{"formula": "RhNbO4", "sg": "P2/c", "xc": "BEEF-vdW", "remark": "doubtful: it includes the strain energy of another functional's geometry", "ΔHf [eV per atom]": -1.84}
{"formula": "tetragonal Pt5Ag4", "sg": "I4/mmm", "xc": "r2SCAN", "ΔHf [eV per atom]": 0.00}
{"formula": "RhSeI", "sg": "P21/m", "case": "sheet, 1 layer", "xc": "SG4", "remark": "doubtful: it includes the strain energy of another functional's geometry", "ΔHf [eV per atom]": -0.43}
{"formula": "rhombohedral SrSnS3", "sg": "R-3", "xc": "HSE06", "ΔHf [eV per atom]": -1.13}
{"formula": "orthorhombic InGa4P2N2Sb", "sg": "Imm2", "xc": "WC", "remark": "doubtful: it includes the strain energy of another functional's geometry", "ΔHf [eV per atom]": -0.19}
{"formula": "tetragonal SrZn2Ge2", "sg": "P4/nmm", "xc": "PBEsol", "ΔHf [eV per atom]": -0.40}
{"formula": "orthorhombic Hf2B3C", "sg": "Imm2", "xc": "MACE-MPA-0 (machine-learned potential)", "ΔHf [eV per atom]": -0.73}
{"formula": "ZrTa2NbN4", "sg": "P-6m2", "xc": "PBEsol", "ΔHf [eV per atom]": -1.43}